DFT (LDA) run on intermetallic Ti2NiCu (P2_1/m, No. 11), +1.5% strain along the [001] axis, no transverse cell relaxation finished: mean distance to the nearest neighbour = 2.480 Å, shortest distance from Cu to its first shell of neighbours = 2.502 Å, longest distance from Cu to its first shell of neighbours = 2.640 Å
PET-OMat-S (machine-learned potential) run on gallium aluminum nitride Ga5AlN6 (R3, No. 146) finished: elastic constant C44 = 99.70 GPa, Poisson's ratio (Hill average) = 0.227, Vickers hardness (empirical estimate) = 17.30 GPa, longitudinal speed of sound in a polycrystal = 7.678 km/s, transverse speed of sound in a polycrystal = 4.563 km/s, elastic Debye temperature = 665.3 K
PBEsol+D3(BJ) run on ordered AlAs0.5Sb0.5 (R3m, No. 160), [0001]–[1-100] shear strain: +3.6% finished: energy relative to the unstrained cell = 2.957 meV/atom, shear stress = 1.021 GPa
HSE06@PBE run on gallium aluminum sulfide GaAlS3 (C2/m, No. 12) finished: calculated smallest direct gap = 2.325 eV
SevenNet-l3i5 (machine-learned potential) run on yttrium niobium oxide YNbO4 (Imm2, No. 44) finished: bulk modulus = 95 GPa
Tersoff (force field) run on ordered Ge0.0625Si0.9375 (Amm2, No. 38), +0.5% (010) biaxial strain finished: energy relative to the unstrained cell = 0.579 meV/atom, mean in-plane stress, positive in tension = 0.942 GPa
optB88-vdW run on intermetallic Fe2IrPd3Ni2 (Pmmm, No. 47) finished: density of states within about 0.2 eV of the Fermi level = 0.933 states/eV per atom, spin polarisation near the Fermi level = -30.10 %, largest spin moment on one atom = 3.053 μB
PET-OMAD-S+D3(BJ) (machine-learned potential) run on gallium niobium sulfide GaNbS4 (P2/m, No. 10) finished: lowest optical phonon at the zone centre (negative if imaginary) = -103.0 cm⁻¹
MACE-MPA-0 (machine-learned potential) run on Si5Ge3Sn2 (R3m) (remark: without LO-TO splitting) finished: highest zone-center phonon frequency = 389 cm-1
DFT-PBEsol run on potassium lead tin fluoride K2PbSnF6 (P4/mmm, No. 123) finished: calculated smallest direct gap = 1.972 eV
PBE+U run on lithium cobalt silver oxide Li3Co3AgO6 (P1, No. 1) finished: lattice constant a = 6.590 Å, lattice constant b = 6.623 Å, lattice constant c = 7.690 Å
SevenNet-0 (machine-learned potential) run on Gd2Au2GaSb (P-6m2) finished: elastic constant C44 = 18.43 GPa
DFT-r2SCAN run on ZrGe2SiS8 (Imm2), at 4 GPa finished: volume = 19.1 Å³/atom
DFT-PBEsol run on intermetallic AgCu2Sn (P-6m2, No. 187), +1.6% (0001) biaxial strain finished: calculated band gap = 0.00 eV
vdW-DF-cx run on tantalum tungsten molybdenum arsenide TaWMoAs3 (P-6m2, No. 187) finished: density of states within about 0.4 eV of the Fermi level = 0.474 states/eV per atom
DFT-r2SCAN run on potassium lanthanum titanium oxide KLaTi2O6 (Pmm2, No. 25) (remark: doubtful: it includes the strain energy of another functional's geometry) finished: formation energy = -3.38 eV/atom